Simulation summary

PBEsol run on ε-SnCu3(100) slab (Pmmn, #59), 4.3 Å film finished: workfunction = 4.59 eV